crystal & symmetry & system & theory & nearest-neighbour Pb–N distance, charge state +1 [Å] & Pb off-site displacement, q = +1 [Å] & nearest-neighbour Pb–N distance, charge state 0 [Å] & Pb off-site displacement, q = 0 [Å] & nearest-neighbour Pb–N distance, charge state -1 [Å] & Pb off-site displacement, q = -1 [Å] \\
\hline
Al7BN8 & Cm & lead-for-aluminum substitution, an ordered alloy, on the 4b site with 4 N neighbours at a mean 1.90 Å & DD-RSH-CAM & 2.07 & 0.04 & 2.13 & 0.16 & 2.18 & 0.15 \\